formula & symmetry & case & theory & remark & result & experiment \\
\hline
tetragonal Cs$_{2}$SnBrCl$_{5}$ & I4mm & - & LDA & - & hole mass (harmonic mean over directions) 1.032 m_e; highest zone-centre vibration of the computed cell 288.7 cm⁻¹; energy of mixing from Cs2SnCl6 and Cs2SnBr6 in the Fm-3m structure 3.741 meV/atom & - \\
monoclinic W$_{2}$S$_{3}$Se & Cm & free-standing 2D crystal, 3 layers & GGA-PBE & - & hole mass (harmonic mean over directions) 0.875 m_e & - \\
tetragonal KLaTi$_{2}$O$_{6}$ & I$\bar{4}$2m & - & GGA-PBE & doubtful & hole mass (harmonic mean over directions) 1.233 m_e & - \\
bismuthinite (bismuth sulfide) & Pnma & free-standing 2D crystal, 1 layer & PBE+D3(BJ) & - & hole mass (harmonic mean over directions) 0.620 m_e & - \\
orthorhombic YScInN$_{3}$ & Imm2 & - & GGA-PBE & - & hole mass (harmonic mean over directions) 0.638 m_e; shear modulus (Hill average) 96.06 GPa; Young's modulus (Hill average) 241.8 GPa; Poisson's ratio (Hill average) 0.258; longitudinal speed of sound in a polycrystal 6.940 km/s & - \\
monoclinic SnPtS$_{4}$ & P2/m & - & r²SCAN+rVV10 & - & hole mass (harmonic mean over directions) 0.505 m_e & - \\
tetragonal CsRbPdHgI$_{6}$ & I$\bar{4}$m2 & - & LDA & doubtful & hole mass (harmonic mean over directions) 1.267 m_e & - \\
triclinic H$_{5}$As$_{3}$O$_{10}$ (triarsenic acid) & P$\bar{1}$ & free-standing 2D crystal, 1 layer & rev-vdW-DF2 & - & hole mass (harmonic mean over directions) 4.026 m_e & - \\
InGa3As4 & P-43m & - & r²SCAN+D3(BJ)-ATM & - & hole mass (harmonic mean over directions) 0.100 m_e & - \\
SiC & Imm2 & - & GFN1-xTB (tight binding) & - & hole mass (harmonic mean over directions) 0.714 m_e; highest zone-centre vibration of the computed cell 829.5 cm⁻¹; energy of mixing from Si and C in the I4/mmm structure 202.6 meV/atom & SiC (4H, P63mc): hole mass = 1 m_e (300 K) \\
monoclinic In$_{4}$Al$_{4}$S$_{3}$Se$_{5}$ & Pm & - & LDA & - & hole mass (harmonic mean over directions) 0.283 m_e & - \\
MgZn4S5 & I-4 & - & PBEsol+D3 & - & hole mass (harmonic mean over directions) 0.413 m_e & - \\